DFT results

Calculations on ordered Zn0.5Cd0.5SnO3 (space group Cm, monoclinic) with MACE-MPA-0+D3(BJ) (machine-learned potential) yield a ΔH_f of -1.6 eV/atom.